First-principles data

| Formula | Space group | System | Theory | Remark | Result |
|---|---|---|---|---|---|
| Co5B2P | I4/mcm | - | DFT (r2SCAN) | - | formation energy -0.25 eV per atom |
| LaRb3Sb2O6 | P-3m1, no. 164 | temperature: 300 | Boltzmann equation in the hybrid HSE06 | - | mean lattice thermal conductivity at 300 K by the Boltzmann equation in HSE06 1.35 W/(m K); lattice thermal conductivity in its worst direction at 300 K by the Boltzmann equation in HSE06 0.76 W/(m K); ratio of the best direction's lattice thermal conductivity to the worst's at 300 K by the Boltzmann equation in HSE06 2.17; mean width of the phonons, as a share of their frequency, at 300 K by the Boltzmann equation in HSE06 4.55 %; share of the lattice thermal conductivity that is tunnelling between modes at 300 K by the Boltzmann equation in HSE06 14.76 % |
| TiIn2F6 | P-3m1, no. 164 | - | r²SCAN+rVV10, harmonic | relaxed again to a volume 13% smaller than its try's | lowest optical phonon at Γ (negative if imaginary) by r2SCAN -21 cm⁻¹; highest phonon at Γ without the LO shift by r2SCAN 584 cm⁻¹; lowest phonon among the waves that double the cell (negative if imaginary) by r2SCAN -10 cm⁻¹; most imaginary phonon (negative, or 0 if there is none) by r2SCAN -21 cm⁻¹; top of the phonon spectrum by r2SCAN 631 cm⁻¹ |
| ordered Mg0.25Zn0.75Te | I-42m, no. 121 | - | r²SCANh | - | electronic permittivity 6.64; lowest optical vibration at Γ 58 cm⁻¹; highest vibration at Γ, with the longitudinal shift 275 cm⁻¹ |
| SnLaBO5 | P31, no. 144 | - | hybrid DFT (HSE06) | - | calculated band gap 4.55 eV |
| ZnIn2SnP4 | I-4 | temperature: 300 | DFT (r2SCAN) | - | lattice thermal conductivity in its best direction at 300 K by the Boltzmann equation in r2SCAN 40.52 W/(m K); mean lattice thermal conductivity with one isotope of each element at 300 K by the Boltzmann equation in r2SCAN 42.24 W/(m K); share of the heat-carrying phonons' scattering that is by four-phonon collisions at 300 K by the Boltzmann equation in r2SCAN 19.7 %; free path beyond which half of the heat is carried at 300 K by the Boltzmann equation in r2SCAN 492.2 nm; lattice thermal conductivity along a at 300 K by the Boltzmann equation in r2SCAN 40.52 W/(m K); lattice thermal conductivity along b at 300 K by the Boltzmann equation in r2SCAN 40.52 W/(m K) |
| TiV2C2 | Immm | - | DFT (r2SCAN) | - | formation energy -0.73 eV per atom |
| Cd4TeS3 | Pmn21 | - | HSEsol | - | static dielectric constant 9.0 |
| Fe2MnCa8N8 | C2/m, no. 12 | - | DFT (r2SCAN) | - | width of the hyperbolic range of photon energy 0.00 eV; chroma C* 11; lightness L* 54; redness a* -1; yellowness b* -11; least plasma energy over polarisations 0.94 eV |
| Cs2SiH6 | Fm-3m, no. 225 | - | DD-r²SCANH with spin-orbit coupling | - | excess of the least direct gap over the band gap by DD-r2SCANH 0.39 eV |
| Co2Fe5 | R-3m, no. 166 | - | DFT (r2SCAN) | - | density 8.19 g/cm³; energy above competing phases -2 meV/atom; cohesive energy 4.83 eV/atom; states at Fermi level 0.29 per eV per atom |
| RhZnNa2O4 | P2/m, no. 10 | - | DFT (r2SCAN) | without scattering by electrons or spins | lattice thermal conductivity along a at 300 K by the Boltzmann equation in r2SCAN 5.72 W/(m K); lattice thermal conductivity along b at 300 K by the Boltzmann equation in r2SCAN 9.62 W/(m K); lattice thermal conductivity along c at 300 K by the Boltzmann equation in r2SCAN 4.56 W/(m K); mean lattice thermal conductivity with one isotope of each element at 300 K by the Boltzmann equation in r2SCAN 6.63 W/(m K); lattice thermal conductivity in its best direction at 300 K by the Boltzmann equation in r2SCAN 9.62 W/(m K) |
| ordered Ga0.5Al0.5Sb | I-42d, no. 122 | - | AMSET without the carriers' screening of phonons (r²SCAN's bands fitted to HSE06's, with spin-orbit coupling) | - | Seebeck coefficient with 10¹⁹ electrons per cm³ at 900 K by AMSET -450 μV/K; rate at which polar phonons scatter electrons in the pure crystal at 900 K 25.2 per ps |
| Bi3AsTe6 | R3m | - | optB86b-vdW | - | formation energy -0.15 eV per atom |
| Sc3TiN4 | Pm-3m | - | r²SCAN, from the Fermi surface | - | mean plasma frequency 4.40 eV |
| α-Eu2GeS4 | - | - | DFT (r2SCAN) | the magnetic order is undecided | net magnetic moment 2.00 μB per atom |